Within MS-PBEl, NiPtMoMn (No. 47) (remark: doubtful) is found to have a net magnetic moment μ of 0.26 Bohr magnetons per atom.

Fe17La2 (No. 166) ((0001) in-plane biaxial strain of -1%) was studied in HSE, where its net magnetic moment μ equals 2.34 Bohr magnetons per atom.

VTiHf2O8 (No. 25) (at 4.5 gigapascals) was studied in SCAN, where its net magnetic moment μ equals 0.08 Bohr magnetons per atom.

Fe8Al2Si (C2/m) (spins ferromagnetic) was studied in r²SCAN, where its net magnetic moment μ equals 1.60 Bohr magnetons per atom.

FeCuSr2O3S (No. 129) was studied in GGA-PBEsol (remark: doubtful: a reported test of magnetic order or of stability may not show what is said of it), where its net magnetic moment μ equals 0.53 Bohr magnetons per atom.

Within PBE0, O3-lithium chromium oxide (AFM stacking of FM (10-11) layers) is found to have a net magnetic moment μ of 0.00 Bohr magnetons per atom.

Experiment gives MnB2 (P6/mmm) a saturation moment per atom of 0.0833 μB (AlB2 type, bulk magnetic measurements). MnB2 (manganese diboride) (No. 191) was studied in WC (remark: not the ground state), where its net magnetic moment μ equals 0.58 Bohr magnetons per atom.

Within HSE, Cr3NbHf2N6 (P3m1) is found to have a net magnetic moment μ of 0.62 Bohr magnetons per atom.

Within HSE, Ir2MgCa5O12 (No. 1) is found to have a net magnetic moment μ of 0.30 Bohr magnetons per atom.

Within r²SCAN, VPbS3 (No. 36) (ferromagnetically ordered) is found to have a net magnetic moment μ of 0.20 Bohr magnetons per atom.

Ni3CoCa2 (No. 12) (+3.6% axial strain along [010] at fixed cross-section) was studied in HSE, where its net magnetic moment μ equals 0.09 Bohr magnetons per atom.

WV2S4Se2 (P-6m2) (on the lattice of WTa2S4Se2) was studied in r2SCAN+D3(BJ), where its net magnetic moment μ equals 0.23 Bohr magnetons per atom.